| Compound | Case | Theory | Remark | Core-level C 1s binding-energy shift (relative to C bonded to 3 H and C in gaseous Hf(MeCp)2Me(OMe)) [eV] |
|---|---|---|---|---|
| α-cristobalite SiO2(101) slab with single (Q3) silanols at a coverage of 4.9 nm⁻² | C atom (in C13H17HfO; bonded to 3 H and C; one of 2 alike) of the adsorbed product of the step O-H* + Hf(MeCp)2Me(OMe) → O-Hf(MeCp)2(OMe)* + CH4, surface coverage 0.61 nm⁻² | PBEsol ΔSCF on r²SCAN+rVV10 geometries | not checked against measurements; the product may have lower forms | -0.24 |